Computed values

When monoclinic Al9Ir3Sc2 (space group C2/c) is calculated with DFT (r2SCAN), the mean Sc Bader volume is 11.8 Å³, the mean Ir Bader volume is 39.1 Å³ and the mean Al Bader volume is 9.0 Å³.
We ran r2SCAN+U on Rb2MnSbF6 (space group I4/mmm) and found that its electron density-of-states effective mass is 9.8 m_e, its effective DOS N_c (T = 300 K) is 7.6e+20 cm⁻³, its energy difference from the first conduction band to the next with the same spin is 1.20 eV, its hole eff. mass is 7.9 m_e, its valence-band density-of-states effective mass is 12 m_e and its effective density of states in the valence band at room temperature is 1.1e+21 cm⁻³.